the Σ59 (7-13)[11-2] symmetric tilt grain boundary in rock-salt MgO was studied in DFT-PBEsol (remark: not checked against measurements), where its EGB equals 2.162 J m-2.

hydroxylated h-La2O3(0001) (rearranged, surface OH) after OH → F substitution at 0.8 nm⁻² (cell area 1.20 nm²) was studied in r²SCAN+rVV10 (remark: from a provisional projection), where its ICOHP_avg,before of retained La–O back bonds for surface La that ends up bonded to 1 added F equals -3.02 eV and its final-state average ICOHP of the unbroken back bonds to O of surface La atoms having 1 added F neighbours equals -3.06 eV.

Within r²SCAN+rVV10, La-Ta co-doped m-ZrO2 (P21/c), 3.12 cat% La and 3.12 cat% Ta (fully relaxed, single Zr30LaTaO64 SQS) (remark: not checked against measurements) is found to have a smallest of the three pseudocubic lattice parameters of 5.140 angstrom, an intermediate pseudocubic lattice constant of 5.246 angstrom and a length of the longest pseudocubic cell edge of 5.287 angstrom.

Within DFT-PBEsol, P_Al at the (101)[010] symmetric tilt grain boundary in θ-CuAl2 (solute concentration at the boundary of 1 atom/0.92 nm²) (remark: not checked against measurements; a lower structure of the clean boundary exists) is found to have a minimum segregation energy over all sites, relative to a substitutional site in bulk CuAl2 (negative if bound) of -0.21 eV.

Within LAK on r²SCAN geometries, an O atom (bonded to 2 In, 1 Ga and 1 Zn; 3.27 Å from the defect) at an O vacancy holding two H (charge +2; as one H on metal and a hydroxyl; the missing O was bonded to 2 In and 1 Ga; nearest metals Ga at 1.7 Å, In at 2.1 Å, Zn at 3.2 Å, In at 3.3 Å and Zn at 3.4 Å) in amorphous 5:1:6 indium-gallium-zinc oxide (remark: such values missed their lab check; a learned potential made the glass) is found to have a ¹⁷O C_Q of 3.51 MHz.

Within r²SCAN+rVV10//rev-vdW-DF2, the reaction Mo(N(CH3)2)2(NH2)* + H* → Mo(N(CH3)2)(NH2)* + HN(CH3)2* on Mo/N-terminated β-Mo2N(001) (remark: this method puts whole depositions too far uphill) is found to have a surface reaction energy ΔE, each adsorbate in its own cell of -0.09 eV.

Within optB88-vdW on rev-vdW-DF2 geometries, an ordered monolayer of the carboxylic acid C7H6O2 (R-COOH → RCOO* + ½ H2, R = phenyl) on pristine (100) face of TiN (packing density 3.74 molecules/nm², 1 per supercell) (remark: not checked against measurements; noisy by about 0.05 eV) is found to have a work function of the unfunctionalized surface of 3.20 eV.

Diffusion of the Pt_Ti-V_Ti complex in C54 TiSi2 (Fddd) (path: the lowest for long-range travel along one line) was studied in RPBE (remark: not checked against measurements), where its diffusion barrier equals 4.10 eV.

A Hf atom (in Cl3Hf; bonded to 3 Cl, and to 2 Si of the surface) of reacted HfCl4 (split into Cl3Hf (on Si) and Cl (on Si)) on bare Si(111), with adatoms and rest atoms (2×2) (θ = 0.65 nm⁻²) was studied in r²SCAN ΔSCF on r²SCAN+rVV10 geometries (remark: not checked against measurements; the real surface's full reconstruction is left out; other products may be lower; less sure for a transition metal in a compound), where its initial-state component of the Hf 4f7/2 binding energy shift with respect to Hf coordinated by 4 Cl atoms in gaseous HfCl4 equals -0.98 eV.

gaseous Zr(OH) (name: hydroxozirconium) was studied in ωB97M-V without VV10//ωB97X-D3(BJ), where its dipole moment equals 0.81 D.

Within HSE06 on r²SCAN geometries, a Ga atom (neighbours O at 1.87, 1.88, 1.90, 1.96 and 2.12 Å; nearest metal Ga at 2.93 Å; 2.51 Å from the defect) at interstitial H (charge 0; as H on metal; nearest metals Ga at 2.1 Å, Ga at 2.5 Å, In at 2.5 Å, Ga at 2.6 Å and Ga at 3.1 Å) in a-In-Ga-O (cation ratio In:Ga = 1:2) (remark: a learned potential made the glass; this method's Ga and In couplings were 30 to 70% too small in two measured radicals; the isotropic part lacks core polarization; this form is never the stable one in HSE06) is found to have an a_iso for ⁶⁹Ga of -34.4 MHz, a smallest-magnitude principal value of the ⁶⁹Ga hyperfine tensor of -33.1 MHz, a ⁶⁹Ga hyperfine tensor eigenvalue of second-largest magnitude of -34.7 MHz and a largest-magnitude ⁶⁹Ga A-tensor principal component of -35.3 MHz.

Within rev-vdW-DF2, an adlayer of Cp on Al-terminated γ-TiAl(110) (A = 1.83 nm²) is found to have a Φ at 0.5 adsorbates per nm² of 4.24 eV, a Δq_Bader per adsorbate (mean, negative for electron gain) at 0.5 nm⁻² of -0.75 e, a Φ at 1.1 adsorbates per nm² of 4.24 eV, a Δq_Bader per adsorbate (mean, negative for electron gain) at 1.1 nm⁻² of -0.75 e, a Φ at 1.6 adsorbates per nm² of 4.24 eV and a Δq_Bader per adsorbate (mean, negative for electron gain) at 1.6 nm⁻² of -0.75 e.